formula; case; functional; remark; log10(k1/s⁻¹), forward step, T = 200 °C; log10(k1/s⁻¹), forward step, T = 300 °C; log10(k1/s⁻¹), forward step, T = 400 °C
the reaction Ru(CO)4* → Ru(CO)3* + CO* on Ru/Si-terminated CsCl-type RuSi(110) precovered with 10.3 H per nm²; 0.97 nm² cell; harmonic transition-state theory on RPBE//rev-vdW-DF2; "the layer rearranges into a higher form than its reference, and a lower one may exist; it may split as it lands; only an estimate, as no saddle converged; may be too fast, as any rise to the separated fragments isn't counted"; 11.4; 11.6; 11.7